{"formula": "rock-salt ZnO", "sg": "Fm-3m", "xc": "HSE06", "calculated band gap [eV]": 2.72, "experimental value": "ZnO (wurtzite, P63mc): band gap = 3.2 eV"}
{"formula": "F4Sb", "sg": "Cm", "xc": "r2SCAN+D4", "mass density [g/cm^3]": 4.20, "E_hull (compound itself excluded from the hull) [meV atom⁻¹]": 92}